| Formula | Space group | Case | Functional | Remark | Result |
|---|---|---|---|---|---|
| Hf5Fe2Au | I4/mcm | - | rev-vdW-DF2 | - | DOS within ~0.4 eV of E_F 0.875 states/eV per atom |
| ScZnVO4 | Imma | Sc_V^0, 28-atom supercell | r²SCAN | - | mean outward displacement of first-shell atoms from the defect site 0.058 Å; displacement d_max of the most displaced host atom 0.076 Å |
| Sr3GeN3 | R-3 | - | MACE-MPA-0 (machine-learned potential) | - | G_VRH 36.26 GPa; Hill-averaged Young's modulus 90.27 GPa; C11 115.2 GPa; C12 37.84 GPa; C13 31.31 GPa; C33 101.2 GPa |
| CdHgZnS3 | P1 | V_S^0 (site 4 of 4), 24-atom supercell | rev-vdW-DF2 | - | mean outward displacement of first-shell atoms from the defect site -0.155 Å; displacement d_max of the most displaced host atom 1.073 Å |
| Fr2PtI6 | - | (111) film, about 13 Å thick (on the ordered crystal's own axes), with Cs for the outermost Fr | GGA-PBEsol | - | ionization potential 5.42 eV |
| AuAl | Pnma | (010) facet, d_slab = 8.8 Å | HSE | - | work function Φ 4.21 eV |
| Y3Cu2In3 | P31m | - | OFR2 | - | DOS within ~0.4 eV of E_F 0.638 states/eV per atom |
| CaIrNiP2 | I-4m2 | Te substituting for P, 1 in 10 | HSE | - | DOS within ~0.4 eV of E_F 0.288 states/eV per atom |
| Pt2BiSe3 | R-3m | Sn_Bi, 1-in-4 replacement | r2SCAN+D3(BJ) | - | a 7.426 Å; length of lattice vector c 17.09 Å; avg. dopant–NN distance (3 neighbors) 2.769 Å; lattice volume change on a per-atom basis -0.884 % |
| ε-tantalum nitride | P-62m | Zn_Ta (6-fold site), 1-in-18 replacement | optPBE-vdW | doubtful: it includes the strain energy of another functional's geometry | substitutional energy 3.72 eV |
| MgRhSi2 | Cmcm | neutral N interstitial, 32-atom cell | r²SCAN | - | DOS within ~0.4 eV of E_F 0.243 states/eV per atom |
| Li4SeO5 | C2/c | (001) facet, d_slab = 7.8 Å | GGA-PBEsol | - | ionization potential 5.43 eV |
| Sr2MgCu3As4 | C222 | Au_Cu (5-fold site), 1-in-9 replacement | r2SCAN+rVV10 | - | DOS within ~0.4 eV of E_F 0.140 states/eV per atom |
| NbMo4Cr | P4/mmm | - | GGA-PBEsol | without LO-TO splitting | highest phonon wavenumber at q = 0 (without LO–TO splitting) 288 cm^-1 |
| Zr2CoGa | P21/m | (110) surface, 9.1 Å film | r²SCAN | - | work function Φ 4.55 eV |
| ScBiO3 | Pnma | (100) facet, d_slab = 5.8 Å | r2SCAN+D3(BJ) | - | ionization potential 5.56 eV |